Crystal  Space group  Theory  Energy above hull [meV/atom]  Cohesive energy [eV/atom]  Density [g/cm³]  Formation energy with spin-orbit coupling [eV/atom]
AgPdIO6  P-31c  DFT (r2SCAN)  0.0  3.15  6.20  -0.335